Calculated properties

crystal & case & method & product-state bond length of the newly formed Si–Si bond [angstrom] & length of the newly formed H-Si bond in the product [angstrom] \\
\hline
clean strained-Si (001) surface (2×1, +1.5% in-plane strain) & reaction Si2H6(g) → Si2H5* + H* (dissociative adsorption) at the two atoms of one dimer (bare Si and bare Si), 2.44 nm² cell & r²SCAN+rVV10 & 2.35 & 1.49 \\